GaBP$_2$ (space group P3m1), (0001) in-plane biaxial strain of -2% | PBEsol | strain normal to the (0001) plane: 0.609 %
rhombohedral germanium telluride, (0001) in-plane biaxial strain of +1% | r2SCAN | strain normal to the (0001) plane: -1.038 %
AlBAs2 (space group R3m), -0.75% biaxial strain in the (0001) plane | PBEsol | strain normal to the (0001) plane: 0.291 %
ordered ZnS$_{0.5}$Se$_{0.5}$ (space group P3m1), (0001) in-plane biaxial strain of +0.8% | PBEsol | strain normal to the (0001) plane: -0.495 %
zinc germanium nitride (space group R$\bar{3}$m), (0001) in-plane biaxial strain of -1.2% | PBEsol | strain normal to the (0001) plane: 0.542 %
Ti$_2$AlC MAX phase (space group P6$_3$/mmc), (0001) in-plane biaxial strain of +2% | PBEsol | strain normal to the (0001) plane: -0.884 %
SrAlGeH (space group P3m1), -1% biaxial strain in the (0001) plane | PBEsol | strain normal to the (0001) plane: 0.776 %
hexagonal sodium phosphide (space group P6$_3$/mmc), (0001) in-plane biaxial strain of -2% | PBEsol | strain normal to the (0001) plane: 0.475 %
sodium azide (space group R$\bar{3}$m), (0001) in-plane biaxial strain of +1.6% | r2SCAN | strain normal to the (0001) plane: -0.681 %
graphite (carbon) (space group P6$_3$/mmc), (0001) in-plane biaxial strain of +1.2% | rev-vdW-DF2 | strain normal to the (0001) plane: 0.185 %
magnesium germanium nitride (space group R3m), (0001) in-plane biaxial strain of +1.2% | PBEsol | strain normal to the (0001) plane: -0.470 %
CaMg$_2$Sb$_2$ (space group P$\bar{3}$m1), (0001) in-plane biaxial strain of +1% | PBEsol | strain normal to the (0001) plane: -0.673 %
trigonal magnesium antimonide, (0001) in-plane biaxial strain of -3% | r2SCAN | strain normal to the (0001) plane: 1.524 %
ordered Mg$_{0.5}$Zn$_{0.5}$O (space group P3m1), (0001) in-plane biaxial strain of +0.75% | PBEsol | strain normal to the (0001) plane: -0.974 %
rocksaline MgMoN$_2$, (0001) in-plane biaxial strain of +2% | PBEsol | strain normal to the (0001) plane: -0.664 %
SrZn$_2$Sb$_2$ (space group P$\bar{3}$m1), (0001) in-plane biaxial strain of +4.5% | r2SCAN | strain normal to the (0001) plane: -3.125 %
wurtzite ZnS (space group P63mc), +0.75% biaxial strain in the (0001) plane | PBEsol | strain normal to the (0001) plane: -0.485 %
InAlO$_3$ (space group R3m), (0001) in-plane biaxial strain of +1.2% | PBEsol | strain normal to the (0001) plane: -0.992 %
TiSiC$_2$ (space group R3m), (0001) in-plane biaxial strain of +2% | PBEsol | strain normal to the (0001) plane: -1.115 %
delafossite AgInO2 (space group R-3m), +1.5% biaxial strain in the (0001) plane | PBEsol | strain normal to the (0001) plane: -0.837 %
NaNCO (space group R3m), (0001) in-plane biaxial strain of -1% | r2SCAN | strain normal to the (0001) plane: 0.480 %
GaBNP (space group P3m1), (0001) in-plane biaxial strain of -3% | PBEsol | strain normal to the (0001) plane: 0.726 %
2H-SnS2 (space group P-3m1), -1% biaxial strain in the (0001) plane | PBE+D3(BJ) (remark: doubtful) | strain normal to the (0001) plane: 1.055 %
hcp Mg (space group P63/mmc), +1% biaxial strain in the (0001) plane | PBEsol | strain normal to the (0001) plane: -0.430 %